Calculated properties

* zirconium (Zr) (P63/mmc, hexagonal), vacancy-mediated migration of Re, on Zr's site, paired with a vacancy of Zr: r2SCAN magnetic moment of Re in the lowest-energy state 0 Bohr magnetons, ground-state relaxation volume -24.5 Å³, d_min(Re-Zr) in the lowest-energy configuration 2.83 Å